First-principles data

crystal	system	functional	remark	thickness coupling coefficient kt² [%]
wurtzite Ga0.75Sc0.25N with Gd on 8.33% of the cation sites	stress-free, one quasi-random Ga32Sc12Gd4N48 cell	HSE06	not checked against measurements	10.5
wurtzite GaN with Sc on 50% of the cation sites	(0001) film at +1% biaxial strain, one quasi-random Ga24Sc24N48 cell	r2SCAN	not checked against measurements	31.3
wurtzite-type Al<sub>0.75</sub>Sc<sub>0.25</sub>N with magnesium substituted on 8.33% and zirconium on 8.33% of the cation sites	stress-free, one quasi-random Al28Sc12Zr4Mg4N48 cell	LDA	the same calculation in r2SCAN+rVV10 missed its lab check	32.2
wurtzite-type Al<sub>0.75</sub>Sc<sub>0.25</sub>N containing 2.08 at.% substitutional phosphorus on an anion basis	stress-free, one quasi-random Al36Sc12PN47 cell	LDA	the same calculation in r2SCAN+rVV10 missed its lab check	18.1
wurtzite AlN with P on 2.08% of the anion sites	stress-free, Al48PN47 cell	PBEsol	the same calculation in r2SCAN+rVV10 missed its lab check	7.5
wurtzite-type AlN with zinc substituted on 4.17% and silicon on 4.17% of the cation sites	stress-free, one quasi-random Al44Zn2Si2N48 cell	HSE06	the same calculation in r2SCAN+rVV10 missed its lab check	6.4
Ge-doped wurtzite Al<sub>0.67</sub>Sc<sub>0.33</sub>N with Ge on 12.5% of cation sites and charge-compensating vacancies on 4.17% of cation sites	stress-free, one quasi-random Al24Sc16Ge6N48 cell	LDA	the same calculation in r2SCAN+rVV10 missed its lab check	21.4
wurtzite Al0.75Sc0.25N with Mg on 8.33% of the cation sites and Hf on 8.33% of the cation sites	stress-free, one quasi-random Al28Sc12Hf4Mg4N48 cell	HSE06	the same calculation in r2SCAN+rVV10 missed its lab check	25.1
wurtzite Al0.75Sc0.25N with Ge on 12.5% of the cation sites and compensating vacancies on 4.17% of the cation sites	stress-free, one quasi-random Al28Sc12Ge6N48 cell	PBEsol	the same calculation in r2SCAN+rVV10 missed its lab check	15.5
wurtzite GaN with Sc on 25% of the cation sites	stress-free, one quasi-random Ga36Sc12N48 cell	PBEsol	not checked against measurements	6.8
wurtzite GaN with compensating vacancies on 4.17% of the cation sites and compensating vacancies on 4.17% of the N sites	stress-free, Ga46N46 cell	PBEsol	not checked against measurements	0.8
wurtzite-type GaN with calcium substituted on 8.33% and tin on 8.33% of the cation sites	stress-free, one quasi-random Ga40Ca4Sn4N48 cell	LDA	not checked against measurements	3.1
w-GaN:La with La at 16.7% of cation sites	(0001) film at 0% biaxial strain, one quasi-random Ga40La8N48 cell	LDA	not checked against measurements	2.8
Sn-doped wurtzite Zn<sub>0.67</sub>Mg<sub>0.33</sub>O with Sn on 2.08% of cation sites and charge-compensating vacancies on 2.08% of cation sites	stress-free, one quasi-random Zn30Mg16SnO48 cell	LDA	not checked against measurements; linear only in small strains; functionals disagree widely	45.5
wurtzite-type ZnO with lithium substituted on 16.7% and boron on 16.7% of the cation sites	stress-free, one quasi-random Zn32Li8B8O48 cell	PBEsol	not checked against measurements	9.4
Hf,C-codoped wurtzite AlN with 4.17% of the cation sites occupied by Hf and 4.17% of the anion sites by C	stress-free, one quasi-random Al46Hf2C2N46 cell	HSE06	the same calculation in r2SCAN+rVV10 missed its lab check	9.9
wurtzite ZnO with Sn on 4.17% of the cation sites and compensating vacancies on 4.17% of the cation sites	stress-free, one quasi-random Zn44Sn2O48 cell	PBEsol	not checked against measurements; the gap is narrow, which makes responses unsure	17.7
w-Al<sub>0.75</sub>Sc<sub>0.25</sub>N:Ga with Ga at 33.3% of cation sites	stress-free, one quasi-random Al20Ga16Sc12N48 cell	HSE06	the same calculation in r2SCAN+rVV10 missed its lab check	10.6
wurtzite AlN with Mg on 16.7% of the cation sites and Ti on 16.7% of the cation sites	(0001) film at -3% biaxial strain, one quasi-random Al32Mg8Ti8N48 cell	PBEsol	the same calculation in r2SCAN+rVV10 missed its lab check	3.9
w-ZnO:Ca with Ca at 25% of cation sites	stress-free, one quasi-random Zn36Ca12O48 cell	HSE06	not checked against measurements	17.5
Zr-doped wurtzite AlN with Zr on 18.8% of cation sites and charge-compensating vacancies on 6.25% of cation sites	stress-free, one quasi-random Al36Zr9N48 cell	PBEsol	the same calculation in r2SCAN+rVV10 missed its lab check	11.3
wurtzite-type GaN with zinc substituted on 4.17% and titanium on 4.17% of the cation sites	stress-free, one quasi-random Ga44Zn2Ti2N48 cell	HSE06	not checked against measurements	1.6
wurtzite-type GaN with zinc substituted on 16.7% and niobium on 8.33% of the cation sites	stress-free, one quasi-random Ga36Zn8Nb4N48 cell	PBEsol	not checked against measurements	2.1
w-AlN:Sc with Sc at 16.7% of cation sites	(0001) film at -1% biaxial strain, one quasi-random Al40Sc8N48 cell	PBEsol	the same calculation in r2SCAN+rVV10 missed its lab check	10.0